| Formula | Space group | Functional | Bulk modulus [GPa] |
|---|---|---|---|
| BeSrS2 | I-42d, No. 122 | r2SCAN | 60 |
| ZrGa2Al | I-4m2 | r2SCAN | 111 |
| PdAgAu | Imm2 | r2SCAN | 146 |